DFT results

When a (001)-oriented surface of Ba5Bi3O (I4/mcm, tetragonal) (terminated by 1.5 Ba (out of 2 Ba), with BiO beneath, from the bulk band edges) is calculated with HSE06, the valence band maximum below the vacuum level is 2.63 eV.

When a (101)-oriented surface of tetragonal CaTiO3 (terminated by half a plane of CaO, with O beneath, from the bulk band edges) is calculated with HSE06, the E_vac − E_CBM is 3.72 eV.

When D019 Fe3Ge is calculated with r2SCAN, the ΔH_f is -0.04 eV per atom.

We ran HSE06 on the (100) surface of RbMnO2 (P-1) (ending in Rb over Rb and Rb, from the bulk band edges) and found that its valence band maximum below the vacuum level is 3.09 eV.

We ran r2SCAN+rVV10 with HSE06 band edges on N on S's site in Rb2Sb2Se3S (P1) (in the growth that favours it most) and found that its defect formation energy at mid-gap is 2.65 eV.

When Ag on Cd's site next to As on Te's site in zinc-blende CdTe (F-43m) is calculated with HSE06 (remark: shallow levels aren't counted), the highest thermodynamically stable charge state is 2 e and the most negative thermodynamically stable charge state is -2 e.

We ran r2SCAN on a self-trapped electron polaron in Ag2HgGeS4 (Pc, monoclinic) (remark: no self-trapped carrier was found) and found that its stabilisation energy of the self-trapped state is 0.00 eV.

When Ge on Si's site in Si2ON2 (Cmc21) (in the growth that favours it most) is calculated with r2SCAN with HSE06 band edges, the defect formation energy at mid-gap is 1.48 eV.